First-principles data

clean (110) surface of RuAl, reacted SiH2Cl2 (split into ClSi (on Ru), 2 × H (on Ru) and Cl (on Al and Ru)), surface coverage 1.00 nm⁻² by r2SCAN on r2SCAN+rVV10 geometries (remark: other products may be lower) → work function with the adsorbate 4.95 eV